Computed values

NiCoIr2 [I-4m2]
functional: MACE-MPA-0 (machine-learned potential)
volume per atom: 12.8 Å3/atom

ordered PbSnSeS0.5Te0.5 [Pmm2]
functional: BEEF-vdW
volume per atom: 30.8 Å3/atom

InTi5 [Amm2]
functional: r²SCAN
volume per atom: 18.0 Å3/atom

V2ZrHfC3N [P2/m]
functional: GGA-PBEsol
volume per atom: 10.4 Å3/atom

MoNb5 [P4/mmm]
functional: r2SCAN+SOC
volume per atom: 17.6 Å3/atom

ordered Ta3Te1.5S0.5 [Amm2]
functional: rev-vdW-DF2
volume per atom: 21.7 Å3/atom

ordered AcOBr0.75Cl0.25 [I4mm]
functional: r²SCAN
volume per atom: 23.0 Å3/atom

HfPdGe [Cmc21]
functional: r²SCAN
volume per atom: 17.4 Å3/atom

Pt8Fe [I4/mmm]
functional: r²SCAN
volume per atom: 15.0 Å3/atom

RhIrBa2Sb2F2 [P-4m2]
functional: PET-MAD-S 1.6 (machine-learned potential)
volume per atom: 22.8 Å3/atom

ZrS2Br2 [C2/m]
functional: rVV10
volume per atom: 26.6 Å3/atom

AgCuK4Sb2 [C2/m]
functional: r²SCAN
volume per atom: 33.3 Å3/atom

Ba2LaO3 [Immm]
functional: SevenNet-0 (machine-learned potential)
volume per atom: 20.5 Å3/atom

ZnAgYLa [F-43m]
functional: GGA-PBEsol
volume per atom: 24.3 Å3/atom

MgNb2Ir2 [P4/mbm]
functional: r²SCAN
volume per atom: 17.3 Å3/atom

AlAg2Cu2Ti [Amm2]
functional: r²SCAN
volume per atom: 14.6 Å3/atom